Crystal & Symmetry & Case & Method & Result & observed \\
\hline
tetragonal Ag2In4Sn & I4mm & +0.8% (100) biaxial strain & PBEsol & density of states within about 0.2 eV of the Fermi level 0.444 states/eV per atom; energy relative to the unstrained cell 0.620 meV/atom; mean in-plane stress, positive in tension 0.576 GPa & - \\
cubic Li2CuBi & Fm-3m & - & WC & density of states within about 0.2 eV of the Fermi level 0.342 states/eV per atom; mean Fermi velocity 7.291 10⁵ m/s & - \\
rock-salt TiC & Fm-3m & pressure: 3 GPa & r²SCAN & density of states within about 0.2 eV of the Fermi level 0.127 states/eV per atom; melting point 3350 K & TiC (fcc, Fm-3m) at ambient pressure: melting point 3160 °C \\
orthorhombic RuPtS4 & Cmmm & pressure: 9 GPa & PBEsol & density of states within about 0.2 eV of the Fermi level 0.827 states/eV per atom & - \\
hexagonal VNbS2Se2 & P-6m2 & pressure: 1.5 GPa & WC & density of states within about 0.2 eV of the Fermi level 0.549 states/eV per atom; spin polarisation near the Fermi level 1.31 %; largest spin moment on one atom 0.862 μB & - \\
V2GaN & P63/mmc & +2% uniaxial strain along [0001] & r2SCAN+rVV10 & density of states within about 0.2 eV of the Fermi level 0.759 states/eV per atom & - \\
monoclinic Nb2CoInS2 & Pm & +3% biaxial (001) strain at constant perpendicular cell length & PBE & density of states within about 0.2 eV of the Fermi level 0.542 states/eV per atom; energy relative to the unstrained cell 22.31 meV/atom; mean in-plane stress, positive in tension 6.743 GPa & - \\
Ru2PtAgAl4 & R-3m & - & RPBE & density of states within about 0.2 eV of the Fermi level 0.590 states/eV per atom & - \\